First-principles data

Task: estimate the GGA-PBEsol result for Co substituting for Si at the Σ5 (310)[001] symmetric tilt grain boundary in fluorite NiSi$_2$ (1 solute atom per 0.92 nm²) (remark: not checked against measurements).
Answer: segregation energy from a substitutional site in bulk NiSi2 (negative if bound) (most stable site) -0.04 eV

Task: estimate the r²SCAN result for NiSi$_2$(111)/TiN(111) coincidence interface with Si and Ti terminations respectively, Al on a Si site (solute substitution for Si at a distance of 2.4 Å from the interface plane, one solute per 0.88 nm², 7:12 surface-cell coincidence, 10.9° rotation, strain on TiN -2.8% and -2.8%) (remark: not checked against measurements; an idealized interface, with no sites tried inside the TiN; the solute relaxes over 1 Å off that site).
Answer: segregation energy from a substitutional site in bulk NiSi2 (negative if bound) 0.68 eV